Relaxed structures from a DFT study of these cases:
- a Si vacancy with added 3 H near the interface of Si4O5N2 on Si(001)
- a Si vacancy near the interface of Si4O5N2 on Si(001)

They can include metastable forms and reference structures, such as a clean host or a free molecule. Learned potentials proposed many of the starting structures, and made any amorphous part.

A periodic cell (H9N22O54Si153, charge +3), relaxed in r2SCAN:
238
Lattice="11.5491 0 0 0 11.5491 0 -0.5436 -0.5228 28.8671" pbc="T T T"
O 10.92 7.304 0.179
O 0.401 11.347 0.335
O 3.32 11.331 0.37
Si 10.303 11.428 0.487
Si 2.208 3.545 0.626
Si 9.304 3.857 0.582
O 5.173 6.018 0.611
Si 4.968 11.267 0.619
Si 4.598 7.532 0.653
Si 5.22 3.278 0.807
Si 9.469 7.447 0.997
Si 2.291 7.578 1.003
Si 1.852 11.348 1.131
Si 9.564 1.794 1.827
O 5.578 8.08 1.84
Si 5.487 5.23 2.049
Si 1.799 5.517 2.026
Si 9.543 9.578 1.964
Si 5.511 1.468 2.157
Si 9.376 5.526 2.249
Si 1.838 1.837 2.252
Si 5.547 9.658 2.312
Si 1.82 9.395 2.39
Si 7.602 1.715 3.28
Si 11.355 1.856 3.417
Si 11.409 5.546 3.421
Si 7.397 5.597 3.435
Si 7.627 9.654 3.409
Si 3.651 5.534 3.5
Si 11.332 9.461 3.507
Si 3.708 1.715 3.627
Si 3.682 9.552 3.745
Si 7.508 7.607 4.715
Si 7.597 -0.07 4.84
Si 7.508 3.646 4.752
Si 11.371 7.491 4.808
Si 11.372 11.439 4.798
Si 3.706 3.675 4.93
Si 11.386 3.704 4.872
Si 3.711 7.488 4.877
Si 3.656 11.43 5.061
Si 9.42 7.525 6.131
Si 9.486 -0.112 6.209
Si 1.755 3.673 6.24
Si 5.655 3.66 6.22
Si 9.428 3.694 6.171
Si 1.746 7.525 6.18
Si 5.65 7.544 6.185
Si 5.671 11.416 6.231
Si 1.676 11.427 6.258
Si 9.435 5.625 7.54
Si 1.733 9.461 7.536
Si 9.464 9.462 7.51
Si 1.74 1.773 7.617
Si 5.633 1.759 7.598
Si 9.47 1.791 7.579
Si 1.758 5.62 7.577
Si 5.653 5.616 7.553
Si 5.63 9.466 7.554
Si 3.693 1.746 8.924
Si 7.547 1.753 8.938
Si 3.71 5.627 8.916
Si 7.546 5.624 8.944
Si 11.368 5.629 8.922
Si 3.667 9.479 8.874
Si 7.553 9.46 8.903
Si 11.373 9.47 8.898
Si -0.169 1.769 8.957
Si -0.147 -0.176 10.297
Si 3.684 -0.178 10.275
Si 7.549 -0.178 10.285
Si -0.156 3.691 10.282
Si 3.696 3.673 10.258
Si 7.524 3.678 10.268
Si -0.152 7.575 10.272
Si 3.677 7.582 10.259
Si 7.54 7.561 10.29
Si 5.604 -0.177 11.63
Si 9.471 -0.185 11.647
Si 9.45 3.626 11.593
Si 1.784 3.658 11.63
Si 5.606 3.691 11.636
Si 5.59 7.64 11.631
Si 9.483 7.586 11.63
Si 1.786 -0.19 11.675
Si 1.766 7.552 11.661
Si 9.489 5.581 12.831
Si 5.513 5.683 12.893
Si 1.766 1.744 13.031
Si 5.612 1.737 12.979
Si 9.443 1.727 13.008
Si 1.761 5.578 12.967
Si 1.84 9.455 13.081
Si 5.656 9.532 13.094
Si 9.471 9.486 13.061
Si 7.53 5.768 14.041
Si -0.204 5.412 14.248
Si -0.186 1.655 14.382
Si 7.509 1.715 14.376
Si 3.717 1.783 14.377
Si 3.65 5.684 14.376
Si -0.128 9.407 14.383
Si 3.764 9.486 14.511
Si 7.587 9.628 14.515
Si 7.353 3.85 15.277
Si -0.152 7.348 15.493
Si 7.583 7.546 15.576
Si 3.715 3.736 15.724
Si -0.177 -0.252 15.809
Si 3.761 -0.079 15.821
Si 11.221 3.538 15.777
Si 3.889 7.535 15.869
Si 7.644 -0.011 16.058
H 1.048 7.134 16.322
Si 9.06 3.859 16.777
Si 5.683 4.446 16.828
Si 9.507 7.081 16.786
H 2.775 7.542 16.841
Si 5.869 6.801 16.948
H 1.732 1.709 16.993
Si 1.742 3.382 16.968
Si 1.757 0.06 17.065
Si 5.604 -0.016 17.324
N 9.312 5.428 17.424
Si 9.699 -0.03 17.495
O 8.328 2.749 17.793
O 5.364 10.124 18.183
H 0.134 8.02 18.259
O 1.073 8.297 18.257
N 5.675 1.36 18.443
O 6.09 3.964 18.368
N 9.849 7.644 18.429
O 10.29 1.132 18.527
O 1.984 3.65 18.544
O 6.337 6.971 18.506
O 9.487 10.237 18.462
Si 6.933 2.597 18.637
Si 9.732 5.998 18.967
O 3.338 8.726 19.446
Si 9.399 8.952 19.448
Si 1.866 0.004 19.479
O 11.167 5.443 19.456
Si 4.414 9.946 19.518
N 3.586 -0.069 19.603
Si 1.736 8.505 19.718
Si 4.575 1.338 19.821
Si 7.16 7.048 19.908
N 1.055 1.528 19.989
N 7.816 8.656 20.019
Si 10.867 1.365 20.053
O 7.441 2.308 20.129
Si 1.955 3.058 20.085
N 8.516 5.922 20.133
N 1.234 10.119 20.244
N 3.515 2.54 20.598
O 1.35 7.157 20.628
O 7.55 -0.316 20.802
Si 0.473 5.743 20.812
O 10.401 9.075 20.766
O 5.397 9.667 20.769
O 10.559 0.054 20.933
O 10.162 2.564 20.883
H 6.15 6.814 20.937
O 1.384 4.351 20.96
Si 7 9.732 21.064
Si 7.08 1.174 21.26
Si -0.136 10.276 21.268
N 5.398 1.166 21.366
Si 9.042 5.654 21.752
N 10.781 5.89 22.032
H 2.931 0.533 22.101
Si 3.914 1.622 22.106
Si 9.283 2.688 22.275
O 8.646 4.168 22.253
O 8.045 1.643 22.465
O 8.114 6.713 22.551
O 7.294 9.271 22.599
O 0.419 10.456 22.78
Si 7.232 7.819 23.325
O 5.647 7.422 23.377
O 10.232 2.437 23.55
O 3.976 2.057 23.673
Si 10.99 6.179 23.729
H 1.277 4.731 23.764
O 10.834 7.761 24.087
Si 0.995 10.937 24.245
H 7.084 4.395 24.333
N 0.883 5.474 24.328
O 2.521 -0.05 24.379
O 3.234 8.11 24.355
O 9.666 5.552 24.453
Si 4.711 7.518 24.693
O 0.096 0.614 24.777
Si 3.592 1.045 24.932
N 7.851 7.757 24.924
Si 10.479 1.704 24.969
N 7.125 4.961 25.17
N 0.89 9.51 25.173
Si 8.403 6.093 25.316
O 4.919 0.27 25.442
O 4.605 6.034 25.383
Si 10.919 8.774 25.358
O 9.8 9.936 25.428
O 9.185 0.945 25.582
Si 2.21 8.524 25.565
N 5.393 8.622 25.831
O 10.909 2.856 26.005
Si 1.369 5.572 25.982
Si 7.075 8.835 26.038
N 7.284 10.556 26.033
O 3.039 1.959 26.149
Si 5.746 5.156 26.161
O 1.823 7.099 26.242
Si 8.907 11.036 26.227
O 2.494 4.49 26.422
Si 5.95 -0.077 26.657
O 10.879 7.942 26.743
O 2.977 9.397 26.682
N 5.114 3.679 26.795
N 8.884 6.156 26.948
Si 3.421 3.298 27.005
N 0.028 5.285 27.036
Si 4.473 9.105 27.177
O 6.511 1.298 27.311
Si -0.393 3.655 27.369
O 6.3 6.034 27.427
Si 10.469 6.532 27.434
O 7.468 8.386 27.561
O 9.248 11.044 27.827
Si 6.107 2.76 27.907
Si 7.634 6.797 27.94
N 5.119 10.543 27.899
O 0.743 2.831 28.173
O 4.395 7.899 28.238
O 9.951 3.653 28.423
O 7.465 3.448 28.463
H 1.218 7.316 28.524
N 3.211 2.982 28.737

A periodic cell (H9N22O54Si153, charge +3), relaxed in r2SCAN:
238
Lattice="11.5491 0 0 0 11.5491 0 -0.5436 -0.5228 28.8671" pbc="T T T"
O 10.877 7.351 0.082
O 3.301 11.329 0.347
O 0.417 11.369 0.319
Si 9.269 3.814 0.537
Si 10.321 11.392 0.5
O 5.103 6.035 0.606
Si 4.941 11.26 0.647
Si 2.162 3.578 0.749
Si 4.548 7.555 0.673
Si 5.131 3.273 0.859
Si 9.474 7.47 1.004
Si 2.262 7.613 1.065
Si 1.854 11.371 1.157
Si 9.572 1.783 1.807
O 5.58 8.092 1.818
Si 5.468 5.245 2.039
Si 9.584 9.588 1.991
Si 1.821 5.556 2.09
Si 5.492 1.46 2.17
Si 9.435 5.513 2.192
Si 1.857 1.832 2.301
Si 5.565 9.675 2.292
Si 1.843 9.454 2.429
Si 7.605 1.738 3.278
Si 11.359 1.873 3.436
Si 7.43 5.614 3.386
Si 7.643 9.675 3.41
Si 11.425 5.58 3.455
Si 3.691 5.594 3.551
Si 11.366 9.483 3.554
Si 3.728 1.741 3.686
Si 3.735 9.601 3.771
Si 7.54 3.682 4.742
Si 7.545 7.621 4.701
Si 11.398 -0.071 4.822
Si 7.622 -0.039 4.846
Si 11.396 7.523 4.836
Si 11.412 3.725 4.881
Si 3.752 7.55 4.906
Si 3.748 3.717 4.955
Si 3.7 -0.076 5.112
Si 9.451 7.57 6.147
Si 9.518 -0.067 6.227
Si 5.703 3.719 6.248
Si 9.457 3.744 6.182
Si 1.784 7.574 6.205
Si 5.703 7.596 6.206
Si 1.713 -0.071 6.293
Si 5.724 -0.071 6.286
Si 1.788 3.724 6.26
Si 9.508 9.511 7.528
Si 9.518 1.845 7.594
Si 1.806 5.676 7.598
Si 5.718 5.677 7.585
Si 9.482 5.68 7.555
Si 1.769 9.512 7.561
Si 5.697 9.515 7.591
Si 1.786 1.835 7.651
Si 5.71 1.837 7.661
Si -0.13 5.702 8.942
Si 3.762 5.696 8.94
Si -0.127 9.533 8.927
Si 3.716 9.544 8.893
Si 7.628 9.529 8.947
Si -0.126 1.849 8.993
Si 3.743 1.831 8.969
Si 7.644 1.846 9.011
Si 7.615 5.7 8.976
Si -0.102 -0.105 10.323
Si 3.734 -0.113 10.299
Si 7.627 -0.11 10.335
Si -0.096 3.784 10.319
Si 3.764 3.768 10.315
Si 7.667 3.796 10.345
Si -0.092 7.646 10.309
Si 7.638 7.629 10.337
Si 3.738 7.654 10.288
Si 5.663 -0.116 11.645
Si 5.719 3.768 11.642
Si 5.672 7.708 11.633
Si 1.831 -0.102 11.699
Si 9.551 -0.091 11.713
Si 1.826 3.774 11.68
Si 9.591 3.827 11.734
Si 1.827 7.638 11.697
Si 9.579 7.676 11.708
Si 5.693 5.754 12.89
Si 1.818 1.844 13.046
Si 5.691 1.809 12.969
Si 9.526 1.861 13.029
Si 1.855 5.695 13.05
Si 9.722 5.789 13.082
Si 1.872 9.547 13.115
Si 5.719 9.585 13.104
Si 9.544 9.566 13.139
Si 7.663 5.879 14.129
Si 3.793 1.889 14.338
Si 3.825 5.715 14.314
Si -0.127 1.847 14.407
Si 7.587 1.792 14.36
Si 3.815 9.535 14.493
Si -0.057 9.559 14.495
Si 7.635 9.691 14.547
Si 0.087 5.768 14.63
Si 7.397 3.907 15.277
Si 3.865 0.01 15.725
Si 3.8 3.812 15.734
Si 7.596 7.655 15.697
Si -0.175 -0.055 15.835
Si 3.906 7.542 15.789
Si -0.216 3.7 15.864
Si 7.711 0.068 16.039
Si 0.061 7.812 16.077
H 2.701 7.306 16.621
Si 9.104 3.889 16.744
Si 1.855 0.227 16.866
Si 5.753 4.476 16.861
Si 9.526 7.124 16.875
H 1.896 1.857 16.96
Si 1.847 3.51 17.016
Si 5.821 6.826 16.957
Si 5.681 0.104 17.237
N 9.234 5.478 17.438
Si 9.682 -0.073 17.54
O 0.876 8.378 17.5
O 8.416 2.817 17.836
O 5.5 10.229 18.079
N 5.719 1.426 18.43
O 6.18 4.007 18.421
O 9.506 10.091 18.432
Si 7.006 2.621 18.646
O 2.085 3.722 18.624
O 6.121 6.989 18.568
O 10.144 1.064 18.692
N 9.948 7.479 18.729
H 10.969 7.566 18.71
O 3.234 8.956 18.793
Si 1.617 8.738 18.926
Si 9.537 5.76 19.057
Si 1.884 0.069 19.183
Si 4.398 10.003 19.257
N 3.592 -0.028 19.494
O 10.772 4.813 19.533
Si 9.35 8.934 19.567
N 1.05 10.194 19.734
Si 4.61 1.342 19.788
N 1.062 1.501 19.842
O 1.28 7.43 19.838
Si 6.987 6.974 19.924
N 7.769 8.533 20.021
Si 10.918 1.345 20.08
O 7.556 2.195 20.113
Si 2.012 2.939 20.058
N 8.264 5.762 20.159
N 3.544 2.489 20.623
O 5.258 9.528 20.558
H 1.701 7.371 20.701
O 7.471 11.077 20.69
O 10.372 9.16 20.825
Si -0.377 4.332 21.023
H 6.002 6.818 20.989
Si 6.841 9.61 20.986
O 10.662 0.14 21.096
O 10.335 2.72 21.058
O 1.169 3.915 21.099
Si -0.026 10.29 21.116
Si 7.098 1.032 21.179
N 5.43 1.115 21.33
Si 8.691 5.467 21.813
H 3 0.393 22.052
Si 3.937 1.518 22.106
N 10.451 5.43 22.085
O 8.274 3.956 22.267
O 8.125 1.359 22.396
Si 9.13 2.601 22.438
O 7.074 9.169 22.53
O 0.781 10.328 22.51
O 7.91 6.612 22.583
O 5.486 7.33 23.398
Si 7.049 7.76 23.355
H 1.468 5.263 23.64
O 3.944 1.981 23.652
O 10.082 2.498 23.689
Si 10.8 6.012 23.736
O 10.652 7.644 23.855
Si 1.026 10.818 24.088
N 0.72 5.364 24.317
O 3.117 8.023 24.336
O 2.495 -0.109 24.394
O -0.013 0.468 24.401
H 6.916 4.329 24.404
O 9.497 5.463 24.52
Si 4.589 7.468 24.746
N 7.714 7.723 24.923
Si 3.557 1.003 24.955
Si 10.52 1.577 24.982
N 0.782 9.385 24.99
N 6.964 4.939 25.204
Si 10.792 8.657 25.163
O 9.704 9.839 25.323
O 4.907 0.261 25.428
Si 8.238 6.055 25.373
O 4.471 6.003 25.454
Si 2.088 8.437 25.546
O 9.239 0.844 25.627
N 5.273 8.621 25.821
O -0.385 2.612 26.016
Si 1.247 5.482 25.983
N 7.232 10.531 26.037
Si 6.956 8.818 26.06
O 2.98 1.915 26.15
Si 5.615 5.129 26.242
O 1.743 7.006 26.225
Si 8.883 10.927 26.238
O 2.377 4.41 26.417
O 10.788 7.77 26.503
O 2.836 9.363 26.63
Si 5.909 -0.082 26.682
N 5.016 3.642 26.835
N -0.121 5.173 26.97
N 8.747 6.127 26.976
Si 3.327 3.251 27.054
Si 4.34 9.124 27.174
O 6.471 1.298 27.325
Si -0.449 3.526 27.358
Si 10.36 6.461 27.371
O 6.198 6.038 27.461
O 7.361 8.367 27.568
O 9.265 10.88 27.813
N 5.03 10.546 27.872
Si 6.011 2.734 27.976
Si 7.535 6.792 28.005
O 9.706 3.432 28.119
O 4.282 7.912 28.223
O 0.598 2.861 28.368
O 7.315 3.472 28.586
H 1.175 7.313 28.58
N 3.119 2.964 28.763

A periodic cell (H9N22O54Si153, charge +2, net moment 1 μB), relaxed in r2SCAN:
238
Lattice="11.5491 0 0 0 11.5491 0 -0.5436 -0.5228 28.8671" pbc="T T T"
O 10.919 7.3 0.171
O 3.318 11.324 0.327
O 0.409 11.351 0.301
Si 10.316 11.421 0.502
Si 9.306 3.848 0.591
O 5.169 6.024 0.598
Si 4.959 11.251 0.635
Si 2.207 3.554 0.658
Si 4.587 7.533 0.66
Si 5.214 3.284 0.838
Si 9.475 7.449 1.014
Si 2.285 7.589 1.02
Si 1.859 11.35 1.123
Si 9.571 1.788 1.82
O 5.567 8.073 1.846
Si 5.484 5.238 2.045
Si 1.798 5.524 2.021
Si 9.56 9.584 1.964
Si 5.498 1.456 2.145
Si 1.847 1.824 2.238
Si 9.38 5.521 2.245
Si 5.545 9.663 2.296
Si 1.828 9.424 2.384
Si 7.595 1.72 3.273
Si 11.363 1.858 3.42
Si 7.395 5.609 3.431
Si 11.412 5.56 3.431
Si 7.627 9.656 3.398
Si 3.654 5.559 3.505
Si 11.347 9.457 3.518
Si 3.707 1.724 3.637
Si 3.698 9.567 3.746
Si 7.506 3.65 4.742
Si 7.506 7.614 4.712
Si 7.593 -0.065 4.83
Si 11.364 7.499 4.814
Si 11.369 11.448 4.795
Si 3.707 3.688 4.918
Si 11.387 3.705 4.864
Si 3.706 7.511 4.873
Si 3.652 11.448 5.061
Si 9.416 7.531 6.138
Si 9.484 -0.104 6.21
Si 1.755 3.686 6.239
Si 5.651 3.675 6.219
Si 9.424 3.704 6.169
Si 1.744 7.535 6.186
Si 5.646 7.555 6.186
Si 5.669 11.427 6.234
Si 1.677 -0.113 6.263
Si 9.427 5.633 7.547
Si 1.719 9.472 7.538
Si 9.454 9.471 7.516
Si 1.733 1.787 7.618
Si 5.634 1.774 7.6
Si 9.461 1.803 7.584
Si 1.755 5.632 7.579
Si 5.656 5.629 7.556
Si 5.624 9.475 7.556
Si 3.689 1.761 8.928
Si 3.706 5.639 8.919
Si 11.365 5.64 8.926
Si 3.658 9.491 8.876
Si 7.546 9.471 8.914
Si 11.369 9.481 8.906
Si 7.54 1.777 8.958
Si 11.376 1.787 8.966
Si 7.54 5.635 8.956
Si -0.16 -0.163 10.306
Si 3.672 -0.167 10.278
Si 7.531 -0.167 10.294
Si -0.162 3.711 10.297
Si 3.697 3.688 10.268
Si 7.519 3.705 10.302
Si -0.158 7.587 10.283
Si 3.671 7.595 10.266
Si 7.532 7.57 10.307
Si 5.586 -0.172 11.641
Si 1.783 3.677 11.639
Si 9.454 3.665 11.623
Si 5.578 7.649 11.645
Si 9.481 7.601 11.641
Si 1.779 -0.183 11.681
Si 9.457 -0.164 11.652
Si 5.59 3.723 11.665
Si 1.76 7.562 11.672
Si 9.5 5.621 12.882
Si 5.482 5.715 12.945
Si 5.598 1.746 12.979
Si 1.757 1.756 13.03
Si 9.434 1.751 13.011
Si 1.782 5.591 12.992
Si 1.841 9.465 13.096
Si 5.621 9.536 13.114
Si 9.454 9.502 13.063
Si 7.517 5.799 14.059
Si -0.163 5.446 14.296
Si -0.195 1.672 14.377
Si 7.498 1.743 14.365
Si 3.706 1.797 14.369
Si -0.138 9.409 14.377
Si 3.623 5.743 14.465
Si 7.57 9.642 14.509
Si 3.746 9.423 14.562
Si 7.321 3.872 15.282
Si -0.11 7.384 15.53
Si 7.5 7.58 15.605
Si 3.695 3.738 15.734
Si -0.195 -0.247 15.797
Si 3.758 -0.084 15.787
Si 11.216 3.544 15.788
Si 7.648 0.014 16.035
Si 3.627 7.547 16.064
Si 9.043 3.852 16.748
Si 9.473 7.049 16.678
Si 5.65 4.456 16.84
Si 5.749 6.817 16.937
Si 1.755 0.071 17.011
H 1.722 1.711 17.011
Si 1.731 3.394 16.966
Si 5.61 0.033 17.26
N 9.285 5.441 17.409
Si 9.686 -0.03 17.474
H 1.625 7.843 17.462
O 8.331 2.767 17.809
O 1.063 8.23 18.191
O 5.421 10.153 18.153
H 10.933 7.848 18.285
H 3.531 8.205 18.309
N 5.66 1.377 18.431
O 6.086 3.983 18.391
N 9.923 7.652 18.441
O 10.272 1.117 18.534
O 6.253 6.983 18.517
O 9.501 10.226 18.469
Si 6.926 2.612 18.63
O 1.969 3.647 18.557
Si 9.723 5.943 18.945
O 3.377 8.678 19.225
Si 1.862 -0.011 19.398
O 11.166 5.427 19.439
Si 9.374 8.984 19.481
Si 4.49 10.02 19.464
N 3.585 -0.086 19.59
Si 1.666 8.459 19.674
Si 4.574 1.35 19.808
Si 7.121 7.017 19.885
Si 10.87 1.337 20.043
N 1.06 1.49 19.975
N 7.802 8.63 19.998
O 7.435 2.289 20.119
Si 1.949 3.031 20.076
N 8.511 5.928 20.104
N 1.26 10.05 20.184
N 3.506 2.519 20.599
O 1.36 7.123 20.577
O 5.369 9.604 20.737
O 7.521 -0.347 20.781
Si 0.454 5.695 20.815
O 10.422 9.049 20.763
O 10.593 0.007 20.91
O 10.176 2.526 20.894
H 6.143 6.786 20.944
O 1.366 4.318 20.964
Si 6.984 9.701 21.059
Si 7.074 1.157 21.245
N 5.391 1.14 21.349
Si -0.095 10.245 21.265
Si 9.03 5.654 21.742
N 10.772 5.891 22.017
H 2.934 0.496 22.087
Si 3.91 1.591 22.108
O 8.637 4.155 22.199
Si 9.278 2.674 22.275
O 8.047 1.615 22.445
O 8.094 6.719 22.51
O 7.27 9.249 22.582
O 0.508 10.427 22.74
Si 7.215 7.799 23.332
O 5.633 7.408 23.368
O 10.204 2.456 23.563
O 3.976 2.039 23.66
Si 10.979 6.176 23.733
H 1.141 4.612 23.822
O 10.838 7.76 24.071
Si 1.018 10.926 24.242
H 7.083 4.364 24.347
N 0.87 5.456 24.313
O 3.234 8.1 24.338
O 2.534 -0.051 24.38
O 9.632 5.552 24.409
O 0.083 0.603 24.694
Si 4.708 7.506 24.704
N 7.847 7.75 24.913
Si 3.604 1.044 24.95
Si 10.484 1.697 24.974
N 7.112 4.958 25.163
N 0.891 9.502 25.157
Si 8.392 6.082 25.325
O 4.935 0.271 25.434
O 4.602 6.022 25.381
Si 10.917 8.768 25.359
O 9.802 9.931 25.416
O 9.2 0.932 25.587
Si 2.213 8.513 25.557
N 5.391 8.616 25.825
O 10.961 2.835 25.995
Si 1.361 5.553 25.98
Si 7.071 8.833 26.041
N 7.284 10.553 26.023
O 3.039 1.961 26.146
Si 5.739 5.142 26.175
O 1.811 7.085 26.206
Si 8.909 11.024 26.244
O 2.49 4.474 26.398
Si 5.951 -0.081 26.673
O 10.882 7.923 26.725
O 2.98 9.387 26.662
N 5.112 3.67 26.8
N 8.887 6.152 26.94
Si 3.416 3.296 27.033
N 0.022 5.269 27.025
Si 4.473 9.101 27.186
O 6.509 1.3 27.311
Si -0.385 3.635 27.381
O 6.308 6.039 27.413
Si 10.471 6.519 27.439
O 7.48 8.378 27.549
O 9.248 11.023 27.83
Si 6.099 2.755 27.94
N 5.12 10.536 27.893
Si 7.641 6.792 27.953
O 0.748 2.829 28.188
O 4.39 7.881 28.223
O 9.924 3.629 28.38
O 7.46 3.449 28.469
H 1.221 7.315 28.532
N 3.207 2.99 28.742

A periodic cell (H9N22O54Si153, charge +2, net moment 1 μB), relaxed in r2SCAN:
238
Lattice="11.5491 0 0 0 11.5491 0 -0.5436 -0.5228 28.8671" pbc="T T T"
O 10.91 7.306 0.177
O 3.312 11.322 0.324
O 0.406 11.351 0.298
Si 10.313 11.421 0.499
Si 9.295 3.846 0.587
O 5.153 6.022 0.592
Si 4.952 11.253 0.636
Si 2.196 3.552 0.669
Si 4.576 7.533 0.656
Si 5.2 3.28 0.841
Si 9.467 7.455 1.024
Si 2.278 7.586 1.021
Si 1.855 11.35 1.122
Si 9.569 1.788 1.815
O 5.572 8.074 1.828
Si 5.478 5.238 2.039
Si 1.797 5.524 2.025
Si 9.56 9.589 1.967
Si 5.496 1.454 2.146
Si 1.845 1.82 2.242
Si 9.382 5.519 2.241
Si 5.546 9.661 2.288
Si 1.827 9.423 2.382
Si 7.595 1.718 3.269
Si 11.361 1.856 3.417
Si 7.393 5.606 3.423
Si 11.412 5.559 3.43
Si 7.626 9.655 3.395
Si 3.655 5.56 3.505
Si 11.349 9.456 3.517
Si 3.707 1.721 3.638
Si 3.701 9.564 3.74
Si 7.509 3.65 4.735
Si 7.51 7.611 4.705
Si 7.596 -0.066 4.825
Si 11.369 7.498 4.811
Si 11.376 11.446 4.789
Si 3.712 3.687 4.915
Si 11.391 3.703 4.86
Si 3.711 7.511 4.872
Si 3.659 11.443 5.057
Si 9.422 7.53 6.132
Si 9.491 -0.109 6.198
Si 1.761 3.684 6.235
Si 5.658 3.675 6.214
Si 9.428 3.703 6.161
Si 1.75 7.534 6.184
Si 5.654 7.555 6.182
Si 5.676 11.425 6.229
Si 1.684 11.434 6.256
Si 9.437 5.632 7.538
Si 1.729 9.471 7.534
Si 9.464 9.47 7.508
Si 1.744 1.783 7.61
Si 5.646 1.773 7.593
Si 9.473 1.798 7.566
Si 1.764 5.63 7.575
Si 5.668 5.628 7.551
Si 5.638 9.474 7.552
Si 3.701 1.76 8.918
Si 7.56 1.772 8.94
Si 3.719 5.637 8.912
Si 7.554 5.634 8.949
Si 11.374 5.637 8.92
Si 3.671 9.492 8.869
Si 7.562 9.472 8.908
Si 11.379 9.481 8.9
Si -0.166 1.784 8.951
Si -0.153 -0.16 10.296
Si 3.688 -0.165 10.271
Si 7.551 -0.163 10.286
Si -0.153 3.703 10.284
Si 3.713 3.684 10.258
Si 7.55 3.695 10.283
Si -0.148 7.587 10.274
Si 3.688 7.595 10.256
Si 7.558 7.572 10.299
Si 5.608 -0.165 11.63
Si 1.792 3.67 11.621
Si 5.624 3.699 11.632
Si 9.473 3.663 11.622
Si 5.602 7.649 11.626
Si 9.501 7.6 11.645
Si 1.789 -0.171 11.664
Si 9.471 -0.16 11.652
Si 1.775 7.564 11.655
Si 9.539 5.617 12.885
Si 5.558 5.69 12.887
Si 5.621 1.747 12.98
Si 1.773 1.76 13.027
Si 9.448 1.751 13.016
Si 1.791 5.588 12.962
Si 1.84 9.475 13.068
Si 5.662 9.54 13.093
Si 9.47 9.507 13.064
Si 7.557 5.787 14.058
Si -0.127 5.465 14.308
Si 3.689 5.679 14.348
Si -0.178 1.687 14.376
Si 7.514 1.736 14.378
Si 3.724 1.8 14.367
Si -0.119 9.437 14.378
Si 3.762 9.487 14.494
Si 7.591 9.63 14.519
Si 7.357 3.868 15.293
Si -0.141 7.418 15.525
Si 7.557 7.559 15.607
Si 3.722 3.747 15.73
Si -0.185 -0.223 15.805
Si 3.779 -0.071 15.798
Si 11.236 3.557 15.793
Si 3.828 7.527 15.839
Si 7.65 0.001 16.05
H 2.614 7.472 16.697
Si 9.07 3.868 16.775
Si 5.679 4.452 16.84
Si 9.512 7.096 16.776
Si 1.771 0.1 17.008
H 1.758 1.74 17.006
Si 1.749 3.42 16.973
Si 5.813 6.808 16.954
Si 5.617 -0.003 17.299
N 9.335 5.44 17.434
Si 9.688 -0.027 17.485
O 8.344 2.773 17.821
O 5.384 10.133 18.175
N 5.681 1.362 18.445
O 6.09 3.969 18.391
N 9.867 7.651 18.447
H 0.033 7.863 18.368
O 1.028 7.936 18.385
O 10.274 1.128 18.542
O 6.288 6.981 18.525
O 9.493 10.245 18.481
Si 6.939 2.604 18.64
O 1.97 3.668 18.572
Si 9.722 6.011 18.968
Si 1.87 0.021 19.396
O 3.341 8.725 19.407
Si 9.389 8.956 19.448
O -0.363 5.492 19.486
Si 4.434 9.961 19.492
N 3.584 -0.077 19.598
Si 1.752 8.566 19.646
Si 4.584 1.331 19.815
Si 7.141 7.042 19.9
N 1.048 1.506 19.977
N 7.812 8.644 20.023
Si 10.856 1.358 20.052
O 7.444 2.293 20.136
Si 1.961 3.009 20.073
N 8.506 5.915 20.134
N 1.198 10.115 20.14
N 3.515 2.52 20.6
O 7.539 -0.339 20.797
O 1.454 7.131 20.832
O 10.413 9.057 20.766
O 5.381 9.64 20.758
O 10.56 0.051 20.948
O 10.174 2.563 20.902
Si 0.374 5.562 20.901
H 6.15 6.803 20.948
O 1.355 4.267 21.012
Si 6.987 9.713 21.067
Si -0.134 10.271 21.242
Si 7.078 1.155 21.255
N 5.396 1.147 21.364
H 1.956 7.221 21.663
Si 8.973 5.63 21.763
H 2.934 0.499 22.09
Si 3.912 1.591 22.11
N 10.728 5.832 22.075
O 8.591 4.139 22.239
Si 9.266 2.671 22.285
O 8.05 1.603 22.462
O 8.079 6.706 22.552
O 7.267 9.254 22.6
O 0.512 10.41 22.715
Si 7.199 7.809 23.343
O 5.616 7.408 23.375
O 10.206 2.469 23.568
O 3.961 2.044 23.665
Si 10.939 6.146 23.782
H 1.01 4.519 23.913
O 10.824 7.737 24.077
Si 1.005 10.92 24.217
N 0.859 5.439 24.317
O 3.213 8.09 24.321
O 2.52 -0.056 24.378
H 7.064 4.356 24.373
O 9.607 5.528 24.465
O 0.066 0.591 24.67
Si 4.694 7.509 24.709
Si 3.587 1.044 24.947
N 7.825 7.751 24.93
Si 10.482 1.694 24.97
N 0.873 9.494 25.136
N 7.083 4.961 25.182
O 4.92 0.274 25.434
O 4.577 6.03 25.395
Si 8.356 6.085 25.351
Si 10.899 8.764 25.356
O 9.786 9.928 25.41
Si 2.194 8.514 25.547
O 9.198 0.934 25.591
N 5.37 8.626 25.823
O 10.982 2.826 25.989
Si 1.347 5.551 25.994
N 7.272 10.558 26.026
O 3.02 1.959 26.146
Si 7.051 8.839 26.051
Si 5.712 5.147 26.192
O 1.794 7.085 26.192
Si 8.899 11.025 26.242
O 2.471 4.471 26.412
O 2.961 9.392 26.647
Si 5.937 -0.075 26.672
O 10.867 7.92 26.723
N 5.09 3.672 26.809
Si 3.399 3.289 27.04
N 0.001 5.268 27.029
N 8.861 6.162 26.963
Si 4.451 9.109 27.184
O 6.498 1.305 27.309
Si -0.396 3.629 27.38
O 6.285 6.048 27.424
Si 10.451 6.52 27.446
O 7.447 8.387 27.563
O 9.243 11.016 27.826
Si 6.082 2.756 27.945
N 5.104 10.541 27.889
Si 7.616 6.803 27.974
O 0.729 2.832 28.204
O 4.36 7.886 28.215
O 9.893 3.612 28.35
O 7.436 3.456 28.483
H 1.215 7.31 28.532
N 3.192 2.981 28.747
